Calculated properties

La:ZrO$_2$ in the antipolar Pbca phase, 12.5 cation% La, with compensating V_O on 3.12% of O sites, stress-free, one quasi-random Zr28La4O62 cell by r2SCAN+rVV10 (remark: not checked against measurements) -> shortest edge of the pseudocubic cell 5.135 Å, middle edge of the pseudocubic cell 5.190 Å, longest edge of the pseudocubic cell 5.257 Å
antipolar orthorhombic (Pbca) ZrO2 with In on 12.5% of the cation sites and Nb on 12.5% of the cation sites, stress-free, one quasi-random Zr24In4Nb4O64 cell by PBEsol (remark: not checked against measurements) -> shortest edge of the pseudocubic cell 5.009 Å, middle edge of the pseudocubic cell 5.068 Å, longest edge of the pseudocubic cell 5.236 Å
m-HfO$_2$ (P21/c), clamped to the polar phase's (111) plane at -2% biaxial strain, in its own lowest orientation by r2SCAN (remark: not checked against measurements; the monoclinic phase is strongly distorted) -> shortest edge of the pseudocubic cell 5.031 Å, middle edge of the pseudocubic cell 5.152 Å, longest edge of the pseudocubic cell 5.361 Å
Ce-doped monoclinic Hf$_{0.5}$Zr$_{0.5}$O$_2$ (P21/c) with 3.12% of cation sites substituted, stress-free, one quasi-random Zr16Hf15CeO64 cell by HSE06 (remark: not checked against measurements) -> shortest edge of the pseudocubic cell 5.153 Å, middle edge of the pseudocubic cell 5.194 Å, longest edge of the pseudocubic cell 5.327 Å
La-doped m-HfO$_2$ (P21/c), 6.25 cat% La, with 1.56% compensating O vacancies, clamped to the polar phase's (001) plane at -1% biaxial strain, in its own lowest orientation, one quasi-random Hf30La2O63 cell by LDA (remark: not checked against measurements) -> shortest edge of the pseudocubic cell 4.953 Å, middle edge of the pseudocubic cell 5.159 Å, longest edge of the pseudocubic cell 5.260 Å
tetragonal P42/nmc HfO$_2$ co-doped with Y on 3.12% of cation sites and F on 1.56% of anion sites, stress-free, one quasi-random Hf31YO63F cell by PBEsol (remark: not checked against measurements) -> shortest edge of the pseudocubic cell 5.056 Å, middle edge of the pseudocubic cell 5.056 Å, longest edge of the pseudocubic cell 5.177 Å
non-polar orthorhombic (Pbcn) ZrO2 with Sc on 12.5% of the cation sites and F on 6.25% of the anion sites, stress-free, one quasi-random Zr28Sc4O60F4 cell by r2SCAN (remark: not checked against measurements) -> shortest edge of the pseudocubic cell 4.980 Å, middle edge of the pseudocubic cell 5.238 Å, longest edge of the pseudocubic cell 5.721 Å
Al-Ta co-doped m-Hf$_{0.5}$Zr$_{0.5}$O$_2$ (P21/c), 6.25 cat% Al and 6.25 cat% Ta, clamped to the polar phase's (001) plane at +2% biaxial strain, in its own lowest orientation, one quasi-random Hf14Zr14Al2Ta2O64 cell by r2SCAN+rVV10 (remark: not checked against measurements) -> shortest edge of the pseudocubic cell 5.093 Å, middle edge of the pseudocubic cell 5.098 Å, longest edge of the pseudocubic cell 5.357 Å
polar orthorhombic (Pca21) Hf0.5Zr0.5O2 with Mg on 3.12% of the cation sites and compensating vacancies on 1.56% of the O sites, clamped to the polar phase's (001) plane at -1% biaxial strain, in its own lowest orientation, one quasi-random Zr16Hf15MgO63 cell by PBEsol (remark: not checked against measurements) -> shortest edge of the pseudocubic cell 4.983 Å, middle edge of the pseudocubic cell 5.101 Å, longest edge of the pseudocubic cell 5.181 Å
t-phase ZrO$_2$ (space group P42/nmc) with 9.38 cation% Ge, stress-free, one quasi-random Zr29Ge3O64 cell by LDA (remark: not checked against measurements) -> shortest edge of the pseudocubic cell 5.007 Å, middle edge of the pseudocubic cell 5.064 Å, longest edge of the pseudocubic cell 5.065 Å
monoclinic (P21/c) Hf0.5Zr0.5O2 with Ga on 3.12% of the cation sites, Sc on 3.12% of the cation sites and compensating vacancies on 1.56% of the O sites, stress-free, one quasi-random Hf15Zr15GaScO63 cell by r2SCAN (remark: not checked against measurements) -> shortest edge of the pseudocubic cell 5.137 Å, middle edge of the pseudocubic cell 5.188 Å, longest edge of the pseudocubic cell 5.300 Å
Hf$_{0.5}$Zr$_{0.5}$O$_2$, antipolar o-phase (Pbca), Sn on 6.25% of cation sites, 3.12% of O sites vacant and uncompensated, stress-free, one quasi-random Hf15Zr15Sn2O62 cell by LDA (remark: not checked against measurements) -> shortest edge of the pseudocubic cell 4.948 Å, middle edge of the pseudocubic cell 5.041 Å, longest edge of the pseudocubic cell 5.201 Å